DFT results

Crystal, Symmetry, System, Method, Remark, Result
tetragonal CoPdP, #129, -, mBEEF, -, DOS near EF (about ±0.2 eV) 0.255 states/eV per atom
Hf3MoIr2, Cmmm, -, HSE06 hybrid DFT, -, DOS near EF (about ±0.2 eV) 0.315 states/eV per atom; Voigt–Reuss–Hill shear modulus 100.9 GPa; Young's modulus E in the Hill approximation 260.8 GPa; Poisson's ratio (Voigt–Reuss–Hill average) 0.293; polycrystalline longitudinal elastic wave velocity vl 4.622 km s⁻¹; isotropic aggregate VS 2.502 km s⁻¹
orthorhombic Nb₂Ti₂CN₂, #44, -, HSE03, -, DOS near EF (about ±0.2 eV) 0.381 states/eV per atom
tetragonal GaRh₃, #139, -, r2SCAN meta-GGA, -, DOS near EF (about ±0.2 eV) 0.729 states/eV per atom; mean carrier speed at the Fermi energy 2.374 10⁵ m/s; polarization-averaged intraband plasma energy 3.126 eV; ωp (basal plane) 3.175 eV; c-axis Drude plasma frequency 3.025 eV; direction-averaged ρλ 20.47 10⁻¹⁶ Ω m²
orthorhombic GaAl₂P₃, #71, -, rSCAN, -, DOS near EF (about ±0.2 eV) 0.399 states/eV per atom
cubic Ti₂NbIn, #225, -, r²SCAN+D3(BJ), -, DOS near EF (about ±0.2 eV) 0.829 states/eV per atom; mean carrier speed at the Fermi energy 3.824 10⁵ m/s; polarization-averaged intraband plasma energy 4.395 eV; direction-averaged ρλ 10.23 10⁻¹⁶ Ω m²
L12 niobium trialuminide, -, -, AM05, -, DOS near EF (about ±0.2 eV) 0.546 states/eV per atom; mean carrier speed at the Fermi energy 5.311 10⁵ m/s
trigonal Pt₂Zn₂Sn, #164, -, HSE06 hybrid DFT, -, DOS near EF (about ±0.2 eV) 0.327 states/eV per atom
tetragonal Ti₃NbN₄, #139, -, HISS, -, DOS near EF (about ±0.2 eV) 0.336 states/eV per atom
orthorhombic TiMo, #67, -, optPBE-vdW, -, DOS near EF (about ±0.2 eV) 1.432 states/eV per atom; mean carrier speed at the Fermi energy 2.886 10⁵ m/s
rhombohedral Ta₂PtCu₃, #166, -, DFT (PBEsol), -, DOS near EF (about ±0.2 eV) 1.089 states/eV per atom; Voigt–Reuss–Hill shear modulus 84.71 GPa; Young's modulus E in the Hill approximation 225.9 GPa; c11 315.9 GPa; c12 187.8 GPa; c13 169.2 GPa
hexagonal MgHf₄InC₂, #187, -, SCAN+rVV10, -, DOS near EF (about ±0.2 eV) 0.439 states/eV per atom
rhombohedral V₄W, #166, -, optB88-vdW, -, DOS near EF (about ±0.2 eV) 1.462 states/eV per atom
tetragonal TiPd₂In, #123, -, TM, -, DOS near EF (about ±0.2 eV) 0.556 states/eV per atom; mean carrier speed at the Fermi energy 3.496 10⁵ m/s
orthorhombic WRu, #51, -, HSE06 hybrid DFT, -, DOS near EF (about ±0.2 eV) 0.792 states/eV per atom; mean carrier speed at the Fermi energy 4.378 10⁵ m/s
tetragonal Cu₂GeSiAs₄, #121, -, HSE06 hybrid DFT, -, DOS near EF (about ±0.2 eV) 0.246 states/eV per atom
tetragonal MoRh₂Al, #139, -, r2SCAN meta-GGA, -, DOS near EF (about ±0.2 eV) 0.622 states/eV per atom; mean carrier speed at the Fermi energy 3.354 10⁵ m/s; electron spin polarization in an energy window around EF 60.16 %; largest single-site spin moment (m_max) 0.767 μB
trigonal Ca₂DyS₃, #164, -, DFT (PBEsol), -, DOS near EF (about ±0.2 eV) 1.123 states/eV per atom; electron spin polarization in an energy window around EF -85.09 %; largest single-site spin moment (m_max) 4.505 μB
tetragonal Hf₂WIn, #123, -, SCAN+rVV10, -, DOS near EF (about ±0.2 eV) 0.473 states/eV per atom; mean carrier speed at the Fermi energy 4.841 10⁵ m/s
trigonal YLaAl₂Si₂, #164, -, LAK, -, DOS near EF (about ±0.2 eV) 0.254 states/eV per atom
rhombohedral SnGe, #166, at p = 2 GPa, DFT-LDA, -, DOS near EF (about ±0.2 eV) 0.172 states/eV per atom; mean carrier speed at the Fermi energy 5.165 10⁵ m/s
WMoRu4Ir2, Amm2, -, DFT (PBEsol), -, DOS near EF (about ±0.2 eV) 0.638 states/eV per atom; Voigt–Reuss–Hill shear modulus 212.9 GPa; Young's modulus E in the Hill approximation 531.7 GPa; Poisson's ratio (Voigt–Reuss–Hill average) 0.249; polycrystalline longitudinal elastic wave velocity vl 6.325 km s⁻¹; isotropic aggregate VS 3.658 km s⁻¹
rhombohedral Hf₃Al₂B₄, #155, -0.8% [11̄00] uniaxial strain, BEEF-vdW, -, DOS near EF (about ±0.2 eV) 0.136 states/eV per atom; energy relative to the unstrained structure 0.709 meV per atom; tension-positive uniaxial stress -2.286 GPa
Sc2MnAuC, P4/mmm, at 4 GPa, HSE03, not the ground state, DOS near EF (about ±0.2 eV) 0.324 states/eV per atom; electron spin polarization in an energy window around EF 20.47 %; largest single-site spin moment (m_max) 3.584 μB
tetragonal Zr₂FeRh, #123, -, GAM, -, DOS near EF (about ±0.2 eV) 0.924 states/eV per atom; mean carrier speed at the Fermi energy 3.055 10⁵ m/s; electron spin polarization in an energy window around EF 2.39 %; largest single-site spin moment (m_max) 2.191 μB
tetragonal BaRu₂SiP, #107, -, DFT (PBEsol), -, DOS near EF (about ±0.2 eV) 0.401 states/eV per atom; Voigt–Reuss–Hill shear modulus 58.45 GPa; Young's modulus E in the Hill approximation 141.7 GPa; c11 204.5 GPa; c12 89.17 GPa; c13 47.27 GPa
tetragonal HfCoGe₂, #129, +1.5% (110) biaxial strain, vdW-DF2, -, DOS near EF (about ±0.2 eV) 0.514 states/eV per atom
TiCo3B, Pm-3m, on the lattice of ZrCo3B, DFT (PBEsol), -, DOS near EF (about ±0.2 eV) 0.336 states/eV per atom; largest single-site spin moment (m_max) 0.000 μB
rhombohedral Pt₃In₂Te₂, #166, -, DFT-LDA, -, DOS near EF (about ±0.2 eV) 0.403 states/eV per atom
1T-vanadium ditelluride, #164, -3% (0001) biaxial strain, DFT-LDA, -, DOS near EF (about ±0.2 eV) 0.870 states/eV per atom; mean carrier speed at the Fermi energy 2.864 10⁵ m/s; electron spin polarization in an energy window around EF -2.09 %; largest single-site spin moment (m_max) 0.345 μB
TiP-type ZrAs, P63/mmc, +3.6% shear strain between [11-20] and [0001], WC, -, DOS near EF (about ±0.2 eV) 0.323 states/eV per atom
tetragonal AuCu₅Ga₂, #139, -, WC, -, DOS near EF (about ±0.2 eV) 0.309 states/eV per atom